Computed values

[r2SCAN] La2CuGa7 (space group P4mm): density of states at the Fermi energy = 0.23 per eV per atom